First-principles data

| Crystal | Symmetry | Method | Result |
|---|---|---|---|
| SrPt5As2 | Immm | r2SCAN | mean interband ε″ (800–2500 nm) 33 |
| monoclinic zinc metagermanate | C2/c, monoclinic | r2SCAN | stiffness matrix element C11 195 GPa; stiffness matrix element C12 70.1 GPa; stiffness matrix element C13 73.0 GPa; stiffness matrix element C22 167 GPa; stiffness matrix element C23 105 GPa; stiffness matrix element C33 247 GPa |
| triclinic C9H10ClCuNO3P | P-1, triclinic | r²SCAN+rVV10 | unsigned quadrupole coupling constant (QCC) of Cl 9.34 MHz; highest zero-field quadrupole resonance frequency of the Cl nuclei 4.79 MHz |
| rhombohedral aluminum telluride | R3, rhombohedral | r²SCAN+rVV10 | atomic volume 31.6 Å^3/atom |
| rhombohedral OsAc6O12 | R-3, rhombohedral | r²SCAN shifted to the HSE06 gap | RI at 589 nm (polarization ⊥ c) 2.17; refractive index n_c at 589 nm 2.10 |
| TlPbTeI | R3m | r²SCAN shifted to the HSE06 gap+SOC | RI at 589 nm (polarization ⊥ c) 4.23; refractive index n_c at 589 nm 4.18 |
| monoclinic AgNiY2 | P21/m, monoclinic | r2SCAN | ε_2^inter(0.5 eV) 57; ε_2^inter(0.75 eV) 55; ε_2^inter(1 eV) 34; ε_2^inter(1.25 eV) 26; ε_2^inter(1.5 eV) 18; ε_2^inter(2 eV) 17 |
| orthorhombic MoTaRbO6 | Imma, orthorhombic | r2SCAN | G 89.9 GPa; E-modulus 216 GPa; lateral contraction ratio ν 0.20; D_calc 5.49 g/cc; B 122 GPa; universal anisotropy index A^U 0.12 |
| triclinic IrCuAcO5 | P-1, triclinic | r²SCAN+U | theoretical band gap 0.49 eV |
| hexagonal AlCe5 | P6/mmm, hexagonal | r2SCAN | Ce 5d PDOS at E_F (states/eV/Ce atom) 0.57; Ce 4f PDOS at E_F (states/eV/Ce atom) 1.48; Al 3p PDOS at E_F (states/eV/Al atom) 0.14 |
| rhombohedral AlZn2Ag4Ca | R-3m, rhombohedral | r2SCAN | Ca 3d PDOS at E_F (states/eV/Ca atom) 0.50; Ag 4d PDOS at E_F (states/eV/Ag atom) 0.039; Zn 3d PDOS at E_F (states/eV/Zn atom) 0.006; Al 3p PDOS at E_F (states/eV/Al atom) 0.37 |
| ScMnRu2C | P4/mmm | r2SCAN | DOS at E_F 0.42 per eV per atom |